{"formula": "GeCl3", "sg": "R-3", "xc": "r2SCAN+D3(BJ)", "formation energy [eV/atom]": -1.07}
{"formula": "BaCa2P2", "sg": "P-3m1", "xc": "HSE06", "average volume per atom [A^3/atom]": 30.8}